Computed values

Within DFT (r2SCAN), KRbH₂F₄ (I422) (at 8 gigapascals) is found to have a lowest optical phonon frequency at Γ (imaginary shown as negative) of 42.08 cm^-1, an average electronic part of the relative permittivity of 2.036, a long-wavelength refractive index n∞ averaged over polarisation directions of 1.427 and a Δn (ne − no) of -0.017.